Formula, System, Method, Remark, Result
bare rutile TiO2(110), "ordered monolayer of the thiol C18H38S (R-SH → RS* + H*, R = octadecyl, H* on a surface anion), 3.49 molecules per square nanometre, with 2 in the computational cell", r2SCAN+rVV10 on rev-vdW-DF2 geometries, "this kind of calculation missed its lab check; sensitive to the slab's thickness; such changes were mostly too negative; protons moved, so the layer isn't quite the equation's product", "work function shift ΔΦ on coating (vacuum-level step, excluding band bending) -1.13 eV"
Cu(111) + 1.5 Cl/nm² (adsorbed on the bare surface), "reaction Cl(g) → Cl(surface), surface area of 0.66 nm² per cell", rev-vdW-DF2//r2SCAN+rVV10, r2SCAN+rVV10 missed its lab check, mean reaction energy between zero coverage and this coverage -3.33 eV
hydroxylated α-cristobalite SiO₂(101) with 4.9 single silanols per nm², "reaction O-Hf(C5H5)(NMe2)2* + H2O + H2O → O-Hf(C5H5)(NMe2)(OH)* + HNMe2 + H2O (co-reactant's ligand exchange; following O-H* + HfCp(NMe2)3 → O-Hf(C5H5)(NMe2)2* + HNMe2; the grafted Hf is bonded to one O of the surface), A = 1.63 nm² per surface cell", r2SCAN+rVV10, -, "TS distance between the H and O atoms that become bonded 1.44 Å; TS distance between the H and N atoms that become bonded 1.39 Å; TS distance between the Hf and O atoms that become bonded 2.26 Å; transition-state interatomic distance of the O–H bond broken in the reaction, smaller of two values 1.05 Å; R(O-H) in the transition-state geometry, longer of the two bonds broken 1.13 Å; d(Hf–N) at the TS (bond cleaved) 2.16 Å"
epitaxial Ir strained to the in-plane lattice of Au(111), -, r2SCAN+rVV10, -, lattice mismatch strain with respect to the film's own fcc (111) (positive for a film in tension) 7.0 %